{"compound": "orthorhombic ordered In0.75Al0.25N", "space_group": "Amm2", "method": "DFT-r2SCAN", "density [g/cm³]": 6.251, "mean distance to the nearest neighbour [Å]": 2.020, "lattice constant a [Å]": 3.412, "lattice constant b [Å]": 6.858, "lattice constant c [Å]": 9.704, "mean distance from the N site to its 4 nearest neighbours [Å]": 2.101}
{"compound": "rhombohedral ZnSeSC2O6F6", "space_group": "R3", "method": "r2SCAN+D3(BJ)", "density [g/cm³]": 3.018, "mean distance to the nearest neighbour [Å]": 1.471, "lattice constant a [Å]": 4.992, "lattice constant c [Å]": 31.39, "mean distance from S to its 3 nearest neighbours [Å]": 1.456, "mean distance from Se to its 3 nearest neighbours [Å]": 1.630}
{"compound": "ZrNb3N4", "space_group": "Pm-3m", "method": "DFT-r2SCAN", "density [g/cm³]": 8.002, "mean distance to the nearest neighbour [Å]": 2.227, "lattice constant a [Å]": 4.455, "mean distance from Zr to its 6 nearest neighbours [Å]": 2.227, "mean distance from Nb to its 6 nearest neighbours [Å]": 2.227}
{"compound": "monoclinic La3YO8", "space_group": "Cm", "method": "DFT-HSE06", "density [g/cm³]": 5.954, "mean distance to the nearest neighbour [Å]": 2.018, "lattice constant a [Å]": 7.340, "lattice constant b [Å]": 8.570, "lattice constant c [Å]": 5.913, "β of the conventional cell [°]": 108.2}
{"compound": "Li2CuBi", "space_group": "Cmcm", "method": "DFT-r2SCAN", "density [g/cm³]": 5.962, "mean distance to the nearest neighbour [Å]": 2.723, "lattice constant a [Å]": 8.328, "lattice constant b [Å]": 7.483, "lattice constant c [Å]": 5.121, "mean distance from the Li site to its 15 nearest neighbours [Å]": 3.253}
{"compound": "trigonal V6N2O", "space_group": "P-31m", "method": "DFT-r2SCAN", "density [g/cm³]": 6.175, "mean distance to the nearest neighbour [Å]": 1.998, "lattice constant a [Å]": 4.936, "lattice constant c [Å]": 4.457, "mean distance from the V site to its 3 nearest neighbours [Å]": 2.008}
{"compound": "tetragonal ZrAl2Ga", "space_group": "I4/mmm", "method": "DFT-r2SCAN", "density [g/cm³]": 5.116, "mean distance to the nearest neighbour [Å]": 2.765, "lattice constant a [Å]": 3.910, "lattice constant c [Å]": 9.124, "mean distance from the Ga site to its 12 nearest neighbours [Å]": 2.924}
{"compound": "rhombohedral CsMgZnBO3Br2", "space_group": "R3", "method": "DFT-HSE06", "density [g/cm³]": 3.206, "mean distance to the nearest neighbour [Å]": 1.992, "lattice constant a [Å]": 5.008, "lattice constant c [Å]": 31.57, "mean distance from the Cs site to its 6 nearest neighbours [Å]": 3.574}
{"compound": "rhombohedral CuVN2", "space_group": "R-3m", "method": "DFT-r2SCAN", "density [g/cm³]": 6.495, "mean distance to the nearest neighbour [Å]": 2.045, "lattice constant a [Å]": 2.888, "lattice constant c [Å]": 15.13, "mean distance from the Cu site to its 6 nearest neighbours [Å]": 2.194}
{"compound": "monoclinic Na5InO4", "space_group": "P2/m", "method": "DFT-r2SCAN", "density [g/cm³]": 3.785, "mean distance to the nearest neighbour [Å]": 2.215, "lattice constant a [Å]": 5.870, "lattice constant b [Å]": 3.587, "lattice constant c [Å]": 6.125, "β of the conventional cell [°]": 92.06}
{"compound": "tetragonal Sr2FeO2F2", "space_group": "I4/mmm", "method": "DFT-r2SCAN", "density [g/cm³]": 4.856, "mean distance to the nearest neighbour [Å]": 2.273, "lattice constant a [Å]": 3.999, "lattice constant c [Å]": 12.87, "mean distance from the Fe site to its 4 nearest neighbours [Å]": 2.000}
{"compound": "tetragonal SrLa2O2F4", "space_group": "I4/mmm", "method": "DFT-HSE06", "density [g/cm³]": 5.876, "mean distance to the nearest neighbour [Å]": 2.354, "lattice constant a [Å]": 3.797, "lattice constant c [Å]": 18.56, "mean distance from the O site to its 9 nearest neighbours [Å]": 2.799}
{"compound": "CsKBr2", "space_group": "Fm-3m", "method": "DFT-r2SCAN", "density [g/cm³]": 3.768, "mean distance to the nearest neighbour [Å]": 3.621, "lattice constant a [Å]": 8.363, "mean distance from the Cs site to its 8 nearest neighbours [Å]": 3.621}
{"compound": "orthorhombic Ga2BNSb2", "space_group": "Imm2", "method": "DFT-r2SCAN", "density [g/cm³]": 6.124, "mean distance to the nearest neighbour [Å]": 2.039, "lattice constant a [Å]": 2.771, "lattice constant b [Å]": 13.34, "lattice constant c [Å]": 5.984, "mean distance from the B site to its 2 nearest neighbours [Å]": 1.552}
{"compound": "hexagonal RbAgTe", "space_group": "P63/mmc", "method": "DFT-HSE06", "density [g/cm³]": 5.048, "mean distance to the nearest neighbour [Å]": 3.132, "lattice constant a [Å]": 4.827, "lattice constant c [Å]": 10.46, "mean distance from the Te site to its 3 nearest neighbours [Å]": 2.787}
{"compound": "rhombohedral ordered In0.2Ga0.2Al0.6As", "space_group": "R3m", "method": "DFT-r2SCAN", "density [g/cm³]": 4.443, "mean distance to the nearest neighbour [Å]": 2.470, "lattice constant a [Å]": 4.071, "lattice constant c [Å]": 50.01, "mean distance from the As site to its 4 nearest neighbours [Å]": 2.497}
{"compound": "TiAs2O6ClF", "space_group": "P3", "method": "HSE06+D3", "density [g/cm³]": 3.081, "mean distance to the nearest neighbour [Å]": 1.733, "lattice constant a [Å]": 5.165, "lattice constant c [Å]": 8.122, "mean distance from F to its nearest neighbour [Å]": 1.699, "mean distance from Cl to its nearest neighbour [Å]": 2.086}
{"compound": "rhombohedral ordered Mg0.4Zn0.6Se", "space_group": "R3m", "method": "DFT-r2SCAN", "density [g/cm³]": 4.405, "mean distance to the nearest neighbour [Å]": 2.481, "lattice constant a [Å]": 4.076, "lattice constant c [Å]": 50.27, "mean distance from the Se site to its 4 nearest neighbours [Å]": 2.503}
{"compound": "AlB2-type CaSi2", "method": "DFT-PBEsol", "density [g/cm³]": 2.691, "mean distance to the nearest neighbour [Å]": 2.603, "lattice constant a [Å]": 4.047, "lattice constant c [Å]": 4.187, "mean distance from the Ca site to its 12 nearest neighbours [Å]": 3.137, "measured": "CaSi2 (R-3m): density = 2.5 g/cm³ (298 K)"}
{"compound": "SnVS4", "space_group": "R3m", "method": "r2SCAN+D3(BJ)", "density [g/cm³]": 4.129, "mean distance to the nearest neighbour [Å]": 2.487, "lattice constant a [Å]": 3.407, "lattice constant c [Å]": 35.76, "mean distance from the V site to its 6 nearest neighbours [Å]": 2.427}
{"compound": "monoclinic ordered YTa0.5Nb0.5O4", "space_group": "P2", "method": "DFT-HSE06", "density [g/cm³]": 6.576, "mean distance to the nearest neighbour [Å]": 1.965, "lattice constant a [Å]": 5.105, "lattice constant b [Å]": 5.451, "lattice constant c [Å]": 5.292, "β of the conventional cell [°]": 96.33}
{"compound": "orthorhombic ScTiNO2", "space_group": "I212121", "method": "DFT-HSE06", "density [g/cm³]": 4.316, "mean distance to the nearest neighbour [Å]": 1.988, "lattice constant a [Å]": 5.199, "lattice constant b [Å]": 5.410, "lattice constant c [Å]": 7.598, "mean distance from the Sc site to its 5 nearest neighbours [Å]": 2.154}
{"compound": "EuFeGe3", "space_group": "I4mm", "method": "DFT-PBEsol", "density [g/cm³]": 7.944, "mean distance to the nearest neighbour [Å]": 2.428, "lattice constant a [Å]": 4.255, "lattice constant c [Å]": 9.829, "mean distance from the Fe site to its 5 nearest neighbours [Å]": 2.290}
{"compound": "triclinic CsVTeSe2", "space_group": "P-1", "method": "DFT-r2SCAN", "density [g/cm³]": 4.617, "mean distance to the nearest neighbour [Å]": 2.649, "lattice constant a [Å]": 6.565, "lattice constant b [Å]": 7.655, "mean distance from Te to its 2 nearest neighbours [Å]": 2.663}
{"compound": "monoclinic Ag2SrO2", "space_group": "C2/c", "method": "DFT-PBEsol", "density [g/cm³]": 6.719, "mean distance to the nearest neighbour [Å]": 2.130, "β of the conventional cell [°]": 126.9}
{"compound": "monoclinic BaMoO4", "space_group": "P21/m", "method": "DFT-r2SCAN", "density [g/cm³]": 4.796, "mean distance to the nearest neighbour [Å]": 1.910, "lattice constant a [Å]": 4.723, "lattice constant b [Å]": 5.881, "lattice constant c [Å]": 7.498, "β of the conventional cell [°]": 98.70, "measured": "BaMoO4 (I41/a): density = 4.975 g/cm³ (298 K)"}
{"compound": "monoclinic Mg4ZnCdO6", "space_group": "C2/m", "method": "DFT-r2SCAN", "density [g/cm³]": 5.099, "mean distance to the nearest neighbour [Å]": 2.075, "lattice constant a [Å]": 5.274, "lattice constant b [Å]": 9.211, "lattice constant c [Å]": 5.269, "β of the conventional cell [°]": 109.2}
{"compound": "monoclinic Ca4TeSI2", "space_group": "P2/m", "method": "DFT-r2SCAN", "density [g/cm³]": 3.953, "mean distance to the nearest neighbour [Å]": 2.961, "lattice constant a [Å]": 7.581, "lattice constant b [Å]": 4.328, "lattice constant c [Å]": 7.755, "β of the conventional cell [°]": 108.7}
{"compound": "Ag4Cu2Ga", "space_group": "I4/mmm", "method": "DFT-r2SCAN", "density [g/cm³]": 9.034, "mean distance to the nearest neighbour [Å]": 2.683, "lattice constant a [Å]": 5.730, "lattice constant c [Å]": 7.034, "mean distance from the Ag site to its 10 nearest neighbours [Å]": 2.756}
{"compound": "tetragonal RbK4CuO2Te", "space_group": "P4/mmm", "method": "DFT-r2SCAN", "density [g/cm³]": 2.905, "mean distance to the nearest neighbour [Å]": 2.517, "lattice constant a [Å]": 5.384, "lattice constant c [Å]": 9.170, "mean distance from the Te site to its 12 nearest neighbours [Å]": 3.702}
{"compound": "triclinic ordered AuPSe0.5S1.5", "space_group": "P1", "method": "r2SCAN+D3(BJ)", "density [g/cm³]": 5.923, "mean distance to the nearest neighbour [Å]": 2.130, "lattice constant a [Å]": 5.610, "lattice constant b [Å]": 5.611, "lattice constant c [Å]": 6.131, "mean distance from S to its nearest neighbour [Å]": 2.057}
{"compound": "orthorhombic YCoAl2", "space_group": "Cmcm", "method": "DFT-r2SCAN", "density [g/cm³]": 4.750, "mean distance to the nearest neighbour [Å]": 2.534, "lattice constant a [Å]": 4.011, "lattice constant b [Å]": 10.10, "lattice constant c [Å]": 6.965, "mean distance from the Al site to its 12 nearest neighbours [Å]": 2.915}